HSE06 hybrid DFT gives Sr$_{3}$PbCu$_{2}$O$_{4}$F$_{4}$ [Amm2] (remark: doubtful: it includes the strain energy of another functional's geometry) a heat of formation of -2.4 eV/atom.
HSE06 hybrid DFT gives the La-In compound La$_{2}$In [Pnma] (remark: doubtful: it includes the strain energy of another functional's geometry) a heat of formation of -0.5 eV/atom.
DFT-LDA gives Cu$_{4}$CoSnSiS$_{7}$ [P1] (remark: not the ground state; doubtful: it includes the strain energy of another functional's geometry) a heat of formation of -0.5 eV/atom.
MACE-MPA-0 (machine-learned potential) gives Sb$_{5}$Se$_{8}$ [F$\bar{4}$3m] a heat of formation of -0.2 eV/atom.
optB86b-vdW predicts that PdAg3 [P63/mmc] (remark: doubtful: it includes the strain energy of another functional's geometry) has a heat of formation of 0.0 eV/atom.
r2SCAN meta-GGA predicts that Y$_{4}$Sc$_{3}$GaC$_{4}$O$_{4}$ [Pm] has a heat of formation of -1.9 eV/atom.
DFT-LDA predicts that IrRh2Ni5 [I4/mmm] (remark: doubtful: it includes the strain energy of another functional's geometry) has a heat of formation of 0.1 eV/atom.
GGA-PBEsol gives the magnesium gold indium germanide Mg$_{3}$Au$_{2}$InGe$_{3}$ [Cm] a heat of formation of -0.2 eV/atom.
MACE-MPA-0 (machine-learned potential) gives Sc3ZnAl3Ge2 [P-62m] a heat of formation of -0.6 eV/atom.
PET-OMAD-S (machine-learned potential) predicts that the Y-Pt-Al-Ga compound Y$_{2}$Pt$_{10}$AlGa$_{3}$ [Amm2] has a heat of formation of -0.9 eV/atom.
GGA-PBEsol gives the Sc-Pd-Sn compound ScPdSn [P$\bar{6}$2m] a heat of formation of -0.9 eV/atom.
r²SCAN+rVV10 gives the Ca-Ni-Ga compound Ca$_{3}$Ni$_{2}$Ga$_{3}$ [C2/m] a heat of formation of -0.4 eV/atom.